Calculated properties

[LDA] TiO2 (rutile, 12 f.u.) with B-for-Ti substitution (×3) and interstitial B (×1), lowest arrangement found, stress-free, space group P1, the ideal rutile cell's axes a ≤ b, single domain at 0 K and fixed strain (remark: the same calculation in r2SCAN+rVV10 missed its lab check; the rutile cell is partly reconstructed; the rutile cell can't hold a distortion that may lower it; the cell is polar, so this may be a frozen ferroelectric's response; undoped rutile TiO2 comes out much too soft): dielectric constant along a between fields of ±1 MV/cm = 52.1, polarization change ΔP along a under 1 MV/cm applied in the dielectrically stiffer sense = 4.35 μC/cm2, ESD at 1 MV/cm along a (stiffer bias polarity) = 2.15 J/cm³, P_ind at 1 MV/cm along the more polarizable of +a and −a = 4.71 μC/cm2, stored energy density ∫E dP from 0 to 1 MV/cm along a, in the softer sense = 2.37 J/cm³
[r2SCAN+rVV10 with PBEsol's Born charges and ε∞] anatase-based superlattice with TiO2 and SnO2 layers parallel to the (100) plane, 3 and 1 cation planes in turn, stress-free, space group Pmma, the ideal anatase cell's axes, single domain at 0 K and fixed strain (remark: this method missed its lab check): cross-plane relative permittivity εr between applied fields of ±1 MV/cm = 53.9, out-of-plane polarisation induced by a field of 1 MV/cm = 4.68 μC/cm2, volumetric energy density on charging to 1 MV cm⁻¹ perpendicular to the layer planes = 2.31 J/cm³
[LDA] perovskite SrTiO3:Ba,Zr (4 Ba_Sr + 4 Zr_Ti per 8 f.u.), one quasi-random cell, stress-free, space group P1, pseudocubic axes a ≤ b ≤ c, single domain at 0 K and fixed strain (remark: the same calculation in r2SCAN+rVV10 missed its lab check; seems to include a switch that may be irreversible; the cell is polar, so this may be a frozen ferroelectric's response; omits the quantum motion that keeps real SrTiO3 non-polar): dielectric constant along a between fields of ±1 MV/cm = 137, polarization change ΔP along a under 1 MV/cm applied in the dielectrically stiffer sense = 5.56 μC/cm2, ESD at 1 MV/cm along a (stiffer bias polarity) = 2.66 J/cm³, P_ind at 1 MV/cm along the more polarizable of +a and −a = 18.50 μC/cm2, stored energy density ∫E dP from 0 to 1 MV/cm along a, in the softer sense = 4.23 J/cm³
[LDA] Ruddlesden-Popper phase Sr4Ti3O10 with 1 Ba substituted for Sr in a cell of 2 formula units, stress-free, space group Amm2, the ideal Ruddlesden-Popper cell's axes a ≤ b, single domain at 0 K and fixed strain (remark: the same calculation in r2SCAN+rVV10 missed its lab check): large-signal εr (E ∥ b, ±1 MV/cm) = 143, induced dipole moment per unit volume along b in a 1 MV/cm field = 12.57 μC/cm2, stored energy density ∫E dP from 0 to 1 MV/cm along b = 5.18 J/cm³
[PBEsol] anatase-based superlattice with TiO2 and HfO2 layers parallel to the (100) plane, 2 and 2 cation planes in turn, stress-free, space group P2/c, the ideal anatase cell's axes, single domain at 0 K and fixed strain (remark: the same calculation in r2SCAN+rVV10 missed its lab check; functionals give different space groups): cross-plane relative permittivity εr between applied fields of ±1 MV/cm = 24.8, out-of-plane polarisation induced by a field of 1 MV/cm = 2.10 μC/cm2, volumetric energy density on charging to 1 MV cm⁻¹ perpendicular to the layer planes = 1.05 J/cm³
[PBEsol] rutile TiO2 supercell (16 formula units) with 1 Sc substituting for Ti and 1 Cl for O, lowest arrangement found, stress-free, space group Cm, the ideal rutile cell's axes a ≤ b, single domain at 0 K and fixed strain (remark: the same calculation in r2SCAN+rVV10 missed its lab check; the rutile cell can't hold a distortion that may lower it; the cell is polar, so this may be a frozen ferroelectric's response; undoped rutile TiO2 comes out much too soft): relative permittivity εr in the c direction from the D–E chord between ±1 MV/cm = 156, field-induced polarization at 1 MV/cm along c (stiffer field polarity) = 13.59 μC/cm2, stored energy per unit volume at 1 MV/cm applied along c in the stiffer sense = 6.63 J/cm³, induced polarization at 1 MV/cm in the softer direction along the c axis = 13.88 μC/cm2, energy storage density at 1 MV/cm in the softer direction along the c axis = 6.78 J/cm³
[r2SCAN+rVV10 with PBEsol's Born charges and ε∞] perovskite-type BaZrO3 with 2 Gd and 1 vacancy, both on the Ba sublattice, per 8 formula units, lowest arrangement found, stress-free, space group Pmm2, pseudocubic axes a ≤ b ≤ c, single domain at 0 K and fixed strain (remark: not checked against measurements; the cell is polar, so this may be a frozen ferroelectric's response): relative permittivity εr in the c direction from the D–E chord between ±1 MV/cm = 32.9, induced polarization along c at 1 MV/cm = 2.82 μC/cm2, stored energy density at 1 MV/cm along the c axis = 1.41 J/cm³
[PBEsol] rock-salt MgO with 2 Al in place of Mg and 2 N in place of O in a 16 f.u. cell, lowest arrangement found, stress-free, space group Fmmm, pseudocubic axes a ≤ b ≤ c, single domain at 0 K and fixed strain (remark: not checked against measurements; r2SCAN+rVV10 misses the rise in permittivity seen in real (Be,Mg)O films): relative permittivity εr in the c direction from the D–E chord between ±1 MV/cm = 13.0, induced polarization along c at 1 MV/cm = 1.07 μC/cm2, stored energy density at 1 MV/cm along the c axis = 0.53 J/cm³